Q: What does DFT-HSE06 give for monoclinic BaIK₂Se₃Y (P2₁/m)?
A: The calculated lowest direct bandgap is 2.87 eV.

Task: estimate the DFT-HSE06 result for rhombohedral PbSe₂Sn (R3m).
Answer: calculated Eg 0.47 eV

Task: estimate the PBEsol, with the gap widened to HSE06's result for ZnH2 (P42/mnm) (carriers: electrons).
Answer: high-frequency dielectric constant with the band gap corrected to the HSE06 value 8.0 and static dielectric constant with the band gap corrected to the HSE06 value 30.0

Q: What does DFT-PBEsol give for a (013)-oriented surface of orthorhombic Hf₃NO (Fddd)?
A: The surface energy is 1.64 J m-2.